Calculated properties

crystal  space group  case  theory  result
PbRhBa(201)  Pnma  -  r²SCAN+rVV10  surface formation energy 0.83 J/m^2
SnF4  I4/mmm  -  BSE on r²SCAN  F K-edge linear dichroism 2.21 Mb; BSE core-exciton binding energy of the first F K-edge peak 1.2 eV
9R-barium germanate  -  temperature: 300, mass of: Ge, mass: 28.1  Boltzmann equation in r²SCAN, with Ge's mass set to 28.1  Tr(κ_ph)/3 at room temperature from the phonon Boltzmann equation at the r2SCAN level, with one atomic species assigned a different mass 5.70 W/m·K; phonon thermal conductivity κ_ph in the highest-κ direction at room temperature, from the Boltzmann equation with r2SCAN and a modified mass for one element 7.14 W/m·K; lattice thermal conductivity along the least conductive direction at room temperature (BTE, r2SCAN, one element's atomic mass modified) 4.99 W/m·K; κ_L,max/κ_L,min at room temperature (r²SCAN, BTE, mass of one element modified) 1.43; mean phonon thermal conductivity of the isotopically pure crystal at room temperature from the Boltzmann transport equation in r2SCAN, with the mass of one element altered 5.74 W/m·K; mean fractional linewidth ⟨Γ/ω⟩ at room temperature from the phonon BTE (r2SCAN, one element assigned a different mass) 2.35 %
CuGeAsTe  R3m  -  DFT-HSE06  E_f -0.08 eV/atom